First-principles data

Sc5Ta5Ge6 (Pm) by r2SCAN+SOC => electronic density of states near the Fermi level (within about 0.4 eV) 0.567 states/eV per atom
Si4GeSn3 (P2) by DFT-r2SCAN => electronic density of states near the Fermi level (within about 0.4 eV) 0.043 states/eV per atom
D022-TiGa3 by DFT-PBEsol => electronic density of states near the Fermi level (within about 0.4 eV) 0.376 states/eV per atom
intermetallic Au2Mg (I4/mmm), zinc-on-magnesium substitution, 11.1% Zn by DFT-r2SCAN => electronic density of states near the Fermi level (within about 0.4 eV) 0.285 states/eV per atom
bismuth ruthenium oxide (BiRuO3) (R3c), lead-on-bismuth substitution, 1 in 6 by DFT-PBEsol => electronic density of states near the Fermi level (within about 0.4 eV) 0.630 states/eV per atom
niobium molybdenum sulfide (NbMoS4) (P-6m2), tungsten-on-niobium substitution, under +3% of biaxial strain in the (0001) plane, 1 in 4 by optB88-vdW => electronic density of states near the Fermi level (within about 0.4 eV) 0.312 states/eV per atom
Sn3CGe2 (P3m1) by DFT-r2SCAN => electronic density of states near the Fermi level (within about 0.4 eV) 0.138 states/eV per atom
TiGeSi (Fdd2), (100) surface, 4.9 Å film by DFT-r2SCAN => electronic density of states near the Fermi level (within about 0.4 eV) 0.474 states/eV per atom
TaSiC2 (P3m1) by DFT-r2SCAN => electronic density of states near the Fermi level (within about 0.4 eV) 0.221 states/eV per atom
TaPO (P21/c) by DFT-r2SCAN => electronic density of states near the Fermi level (within about 0.4 eV) 0.289 states/eV per atom
iridium nickel germanide (IrNiGe2) (Pmn21), (100) surface, 5.4 Å film by PW91 => electronic density of states near the Fermi level (within about 0.4 eV) 0.523 states/eV per atom
spinel LiTi2S4, neutral vacancy on the titanium sublattice, 28-atom cell by GFN1-xTB (tight binding) => electronic density of states near the Fermi level (within about 0.4 eV) 0.471 states/eV per atom
titanium cobalt germanide (TiCoGe) (P31m) by SCAN => electronic density of states near the Fermi level (within about 0.4 eV) 0.632 states/eV per atom, spin polarization ratio near the Fermi energy -4.36 %, maximum spin magnetic moment on a single atom 0.967 Bohr magnetons
bismuth antimonide (Bi7Sb) (R-3m), far pair by DFT-r2SCAN (remark: doubtful) => electronic density of states near the Fermi level (within about 0.4 eV) 0.131 states/eV per atom
zirconium titanium nitride (ZrTi2N3) (P-3m1) by DFT-r2SCAN => electronic density of states near the Fermi level (within about 0.4 eV) 0.375 states/eV per atom
RbKRhF6 (F-43m) by DFT-PBEsol (remark: doubtful) => electronic density of states near the Fermi level (within about 0.4 eV) 0.466 states/eV per atom, spin polarization ratio near the Fermi energy -75.73 %
HfMoWTiO8 (Pmmm) by MS2 => electronic density of states near the Fermi level (within about 0.4 eV) 0.350 states/eV per atom, spin polarization ratio near the Fermi energy 49.98 %, maximum spin magnetic moment on a single atom 1.870 Bohr magnetons
tin silicide (SnSi3) (P-6m2) by DFT (LDA) (remark: doubtful) => electronic density of states near the Fermi level (within about 0.4 eV) 0.083 states/eV per atom
rock-salt TiC, neutral interstitial carbon, 32-atom cell by DFT-r2SCAN => electronic density of states near the Fermi level (within about 0.4 eV) 0.163 states/eV per atom
ZrMoSe2Te2 (Pm), neutral Se vacancy (site 2 of 2), 24-atom cell by rev-vdW-DF2 => electronic density of states near the Fermi level (within about 0.4 eV) 0.557 states/eV per atom
A7 Sb, under +1.5% of biaxial strain in the (0001) plane by DFT-r2SCAN => electronic density of states near the Fermi level (within about 0.4 eV) 0.214 states/eV per atom
yttrium ruthenium silicide (YRu2Si2) (I4/mmm), calcium-on-yttrium substitution, 1 in 5 by DFT-PBE => electronic density of states near the Fermi level (within about 0.4 eV) 0.484 states/eV per atom
W4GeSi7 (Amm2) by DFT-PBE => electronic density of states near the Fermi level (within about 0.4 eV) 0.160 states/eV per atom
ScVS2Se2 (P3m1) by vdW-DF-C09 => electronic density of states near the Fermi level (within about 0.4 eV) 0.516 states/eV per atom, spin polarization ratio near the Fermi energy -7.26 %, maximum spin magnetic moment on a single atom 0.748 Bohr magnetons
Ru2CoNiAl4 (R-3m), neutral Co-on-Ni antisite, 32-atom cell by rSCAN => electronic density of states near the Fermi level (within about 0.4 eV) 0.242 states/eV per atom
tin oxide (SnO) (Pmmn), gallium-on-tin substitution, under -1.6% of biaxial strain in the (100) plane, 6.25% Ga by PBE+D2 => electronic density of states near the Fermi level (within about 0.4 eV) 0.098 states/eV per atom
YP (I4/mmm) by DFT-PBEsol => electronic density of states near the Fermi level (within about 0.4 eV) 0.131 states/eV per atom, direction-averaged ω_p 2.509 eV, bare in-plane plasma frequency ω_p,ab 2.514 eV, ω_p ∥ c 2.499 eV, product of resistivity and electron mean free path, averaged over directions 55.27 10⁻¹⁶ Ω m², (ρλ)_ab 55.28 10⁻¹⁶ Ω m²
L11 PtAg (R-3m), lithium-on-silver substitution, 6.25% Li by DFT-r2SCAN => electronic density of states near the Fermi level (within about 0.4 eV) 0.441 states/eV per atom
CrSi2-type NbGe2 by DFT-PBE => electronic density of states near the Fermi level (within about 0.4 eV) 0.368 states/eV per atom
intermetallic LiAg7 (Fm-3m) by DFT-PBEsol => electronic density of states near the Fermi level (within about 0.4 eV) 0.277 states/eV per atom
TaWCSi (P-1), under +1.2% of biaxial strain in the (001) plane (on the ordered crystal's own axes) by DFT-r2SCAN => electronic density of states near the Fermi level (within about 0.4 eV) 0.382 states/eV per atom
BaCaMg2Zn2 (Amm2) by WC => electronic density of states near the Fermi level (within about 0.4 eV) 0.657 states/eV per atom